clean Au(111), surface Au atom (bonded to 9 Au, and to N of the adsorbate; 0.2 Å above the adsorbate-free surface's top heavy atom; one of 2 alike) beside the adsorbed product of the step SiMe3(NMe2) → SiMe3* + NMe2*, coverage 0.86 per nm²; r2SCAN on r2SCAN+rVV10 geometries (remark: the real surface's full reconstruction is left out; the product may have lower forms); Bader charge of Au (ground state) 0.10 e; Bader charge of Au (with the core hole, counting its charge) 0.43 e; range of the initial-state Au 4f7/2 shifts over the like atoms (highest less lowest) 0.13 eV
tetragonal Al3 Hf1 in I4/mmm, tetragonal, unsupported nanowire of diameter 0.56 nm with its axis along [110], made, D022 structure, 8 atoms per repeat, as Al6Hf2, in a competing spin state with moments of up to 0.23 μB that sum to 0.5 μB; PBEsol on rescaled r2SCAN geometries (remark: partly reconstructed from the ideal cut; functionals differ widely on its moments); relative energy per 8-atom cell (above its nonmagnetic state) 0.00 eV